## Ca7Ge3N2 (Cmmm, no. 65)
DFT (r2SCAN) results
permittivity at 633 nm (ε1): 6.2
permittivity at 633 nm (ε2): 10

## Y3MnIr8 (R3m, no. 160)
DFT (r2SCAN) results
volume: 17.4 Å³/atom

## Ba2ZnWO6 (Fm-3m)
GW (G0W0 from r²SCAN) results
calculated least direct gap: 4.87 eV
quasiparticle weight at valence top: 0.75
quasiparticle weight at conduction bottom: 0.80
calculated band gap with spin-orbit coupling: 4.78 eV
calculated least direct gap with spin-orbit coupling: 4.84 eV

## TaRe3Be8 (P3m1, no. 156)
DFT (r2SCAN) results
mean interband ε2 from 800 to 2500 nm: 40

## Hf3Pt4Bi2Sb2 (I-42m, no. 121)
DFT (r2SCAN) results
electron density of states mass: 0.34 m_e
effective density of conduction states at 300 K: 5e+18 per cm³
distance to the next conduction band: 0.54 eV
hole mass: 0.39 m_e
hole density of states mass: 1.4 m_e
effective density of valence states at 300 K: 4.2e+19 per cm³

## Sr2AgAuSb2 (P-6m2, no. 187)
r²SCAN+rVV10 results
interband ε2 (3 eV): 12
interband ε2 (5 eV): 6.1

## BaAcO2Br (I4mm, no. 107)
r²SCAN+rVV10 results
field gradient Vzz (O): -1.00 ×10²¹ V/m²
field gradient's asymmetry (O): 0.77
quadrupole coupling size (O): 0.618 MHz
highest NQR line (O): 0.170 MHz
field gradient Vzz (Br): -4.18 ×10²¹ V/m²
field gradient's asymmetry (Br): 0.00

## VNiZn (I4mm)
DFT (r2SCAN) results
electrons per atom (filled shells, V 3d): 4.1
band centre from the Fermi level (filled shells, V 3d): -1.74 eV
electrons per atom (filled shells, Ni 3d): 8.9
band centre from the Fermi level (filled shells, Ni 3d): -2.12 eV
electrons per atom (filled shells, Zn 3d): 9.9
band centre from the Fermi level (filled shells, Zn 3d): -7.46 eV

## LaCuZn2 (F-43m, no. 216)
DFT (r2SCAN) results
electrons per atom (filled shells, Zn 3d): 10
band centre from the Fermi level (filled shells, Zn 3d): -7.17 eV

## VGa2Al (I-4m2)
DFT (r2SCAN) results
elastic constant (C11): 251 GPa
elastic constant (C12): 106 GPa
elastic constant (C13): 51.0 GPa
elastic constant (C33): 276 GPa
elastic constant (C44): 94.6 GPa
elastic constant (C66): 134 GPa

## C2H8N4O4S2 (P-1, no. 2)
r²SCAN+rVV10 results
electron density of states mass: 2.3 m_e
effective density of conduction states at 300 K: 8.6e+19 per cm³
distance to the next conduction band: 0.42 eV
hole mass: 5.0 m_e
hole density of states mass: 4.6 m_e
effective density of valence states at 300 K: 2.5e+20 per cm³

## BaWN3 (C2/m, no. 12)
hybrid DFT (HSE06) results
calculated band gap: 2.04 eV